Simulation summary

Q: What does r2SCAN shifted to the HSE06 gap give for Y₆BiO₁₂ (R3̄)?
A: The static refractive index n(0) is 2.25, the high-frequency relative permittivity is 5.07, the refractive index at 589 nm is 2.15, the long-wavelength Δn is 0.518, the birefringence at 589 nm is 0.811 and the threshold energy for direct absorption of 1 per micrometer is 1.52 eV.

Q: What does r²SCAN give for SrRhPd₂B (P4/mmm)?
A: The ε′(633 nm) is -2.0 and the optical dielectric constant (imaginary part, 633 nm) is 27.